Task: estimate the rMS-RPBEl result for cubic Cu3AuIn8 (space group Pm-3m).
Answer: volume 21.7 Å³ per atom

Task: estimate the HSE result for monoclinic Cd2HgSeTeS (space group C2).
Answer: energy of formation -0.55 eV per atom

Task: estimate the r²SCAN result for orthorhombic NaCa2TaO5 (space group Immm).
Answer: density 4.792 g/cm³, mean distance to the nearest neighbour 2.142 Å, lattice constant a 3.918 Å, lattice constant b 5.833 Å, lattice constant c 11.04 Å and mean distance from the Na site to its 10 nearest neighbours 2.917 Å

Task: estimate the r²SCAN result for cubic ScTiFe4 (space group F-43m) (remark: doubtful).
Answer: density of states within about 0.2 eV of the Fermi level 0.390 states/eV per atom, spin polarisation near the Fermi level -14.95 % and largest spin moment on one atom 2.539 μB